DFT results

monoclinic zirconium(IV) oxide, complex of a Sr atom occupying a Zr lattice site and an interstitial H atom, charge state -1 by r2SCAN meta-GGA => Bader effective charge of an individual O atom at a distance of 3.1 Å from the defect center -1.33 e, Bader effective charge of an individual Zr atom at a distance of 3.2 Å from the defect center 2.62 e, Bader effective charge of an individual O atom at a distance of 3.2 Å from the defect center -1.34 e, mean Bader charge per atom for 2 O atoms lying 3.5 Å from the defect center -1.36 e, Bader effective charge of an individual O atom at a distance of 3.7 Å from the defect center -1.31 e, Bader effective charge of an individual O atom at a distance of 3.9 Å from the defect center -1.35 e
zinc monoxide, complex of a Na atom occupying a Zn lattice site and a S atom occupying an O lattice site, charge +1, atom: O with 1 S at 1.73 Å, 2 Zn at 2.06 to 2.08 Å and 1 Na at 2.19 Å, 1.6 Å from the defect by r2SCAN meta-GGA => QTAIM atomic charge of O in the ground state -1.15 e, Δq_Bader(O) relative to the pristine bulk 0.12 e
ordered Hf₀.₅Zr₀.₅O₂ (Pc, monoclinic), complex of a Ta atom occupying a Hf lattice site and a Zr vacancy, -1 charge state, polar o-phase, Hf and Zr ordered on alternate (001) planes by r2SCAN meta-GGA => Bader effective charge of an individual O atom at a distance of 4.1 Å from the defect center -1.25 e, Bader effective charge of an individual Zr atom at a distance of 4.6 Å from the defect center 2.67 e, Bader effective charge of an individual Hf atom at a distance of 4.6 Å from the defect center 2.66 e, Bader effective charge of an individual O atom at a distance of 4.8 Å from the defect center -1.31 e, Bader effective charge of an individual Zr atom at a distance of 4.8 Å from the defect center 2.63 e, Bader effective charge of an individual Hf atom at a distance of 5.6 Å from the defect center 2.65 e
alpha-aluminum(III) oxide, complex of a La atom occupying an Al lattice site and an Al vacancy, charge state -3 by r2SCAN meta-GGA => Bader effective charge of an individual O atom at a distance of 4.4 Å from the defect center -1.65 e, Bader effective charge of an individual O atom at a distance of 4.5 Å from the defect center -1.64 e, Bader effective charge of an individual O atom at a distance of 4.7 Å from the defect center -1.61 e, Bader effective charge of an individual Al atom at a distance of 5.1 Å from the defect center 2.51 e
monoclinic hafnium(IV) oxide, complex of a Ba atom occupying a Hf lattice site and a Zr atom occupying a Hf lattice site, charge -2, atom: O with 1 Zr at 1.93 Å, 1 Hf at 2.05 Å and 1 Ba at 2.40 Å, 1.9 Å from the defect by r2SCAN meta-GGA => QTAIM atomic charge of O in the ground state -1.27 e, Δq_Bader(O) relative to the pristine bulk 0.02 e